UCoSn (P-62m): theory against experiment

Lattice constant c: calculated: PBEsol 3.995 Å | measured: 4.001 Å (Fe2P type, X-ray diffraction)
Band gap: calculated: r2SCAN 0.00 eV; PBEsol 0.00 eV; PBEsol+SOC 0.00 eV; LDA 0.00 eV | measured: 0 eV (ZrNiAl type, a metal, no gap)